[r2SCAN] NaLa4As2Te3 (No. 166): surface energy for the energetically favored orientation and termination = 0.36 J m⁻², Φ (lowest-energy face, lowest-energy termination) = 2.54 eV